- Ni3Ir (Cmmm): r²SCAN reflectance (450 nm) 70 %, reflectance (550 nm) 69 %, reflectance (633 nm) 69 %, reflectance (650 nm) 69 %
- Ni2 Rh1 Zr1 (P4/mmm): r²SCAN reflectance (450 nm) 64 %, reflectance (550 nm) 63 %, reflectance (633 nm) 58 %, reflectance (650 nm) 57 %
- La1 Nb4 O6 (P4/mmm): r²SCAN reflectance (450 nm) 36 %, reflectance (550 nm) 44 %, reflectance (633 nm) 45 %, reflectance (650 nm) 42 %
- Ga9 Zn1 Zr2 (P4/mmm): r²SCAN reflectance (450 nm) 72 %, reflectance (550 nm) 69 %, reflectance (633 nm) 71 %, reflectance (650 nm) 72 %
- Al2 Ni2 Si1 (Pmmn): r²SCAN reflectance (450 nm) 43 %, reflectance (550 nm) 39 %, reflectance (633 nm) 37 %, reflectance (650 nm) 40 %
- Cr3 Fe1 (Cmmm): r²SCAN reflectance (450 nm) 50 %, reflectance (550 nm) 51 %, reflectance (633 nm) 51 %, reflectance (650 nm) 51 %
- C1 N3 Ta4 (Pm-3m): r²SCAN reflectance (450 nm) 82 %, reflectance (550 nm) 90 %, reflectance (633 nm) 88 %, reflectance (650 nm) 88 %
- LaZrIn6 (P4/mmm): r²SCAN reflectance (450 nm) 62 %, reflectance (550 nm) 67 %, reflectance (633 nm) 65 %, reflectance (650 nm) 65 %
- In2 Ir3 Mg1 (P4/mmm): r²SCAN reflectance (450 nm) 46 %, reflectance (550 nm) 52 %, reflectance (633 nm) 54 %, reflectance (650 nm) 54 %
- Ag1 Cu6 Ga6 (Immm): r²SCAN reflectance (450 nm) 71 %, reflectance (550 nm) 72 %, reflectance (633 nm) 73 %, reflectance (650 nm) 74 %
- Y2Mo2Ge2C (C2/m): r²SCAN reflectance (450 nm) 47 %, reflectance (550 nm) 49 %, reflectance (633 nm) 48 %, reflectance (650 nm) 47 %
- C14 ZrFe2 (P6_3/mmc): r²SCAN reflectance (450 nm) 53 %, reflectance (550 nm) 61 %, reflectance (633 nm) 60 %, reflectance (650 nm) 60 %
- Cu2AuAl (I4/mmm): r²SCAN reflectance (450 nm) 56 %, reflectance (550 nm) 58 %, reflectance (633 nm) 72 %, reflectance (650 nm) 73 %
- Cu1 In1 Rh2 (Fm-3m): r²SCAN reflectance (450 nm) 55 %, reflectance (550 nm) 57 %, reflectance (633 nm) 55 %, reflectance (650 nm) 55 %
- Sn6PTe3Se2 (C2/m): r2SCAN+rVV10 reflectance (450 nm) 68 %, reflectance (550 nm) 71 %, reflectance (633 nm) 72 %, reflectance (650 nm) 72 %
- Sc2PtSe (Cmcm): r²SCAN reflectance (450 nm) 37 %, reflectance (550 nm) 37 %, reflectance (633 nm) 36 %, reflectance (650 nm) 36 %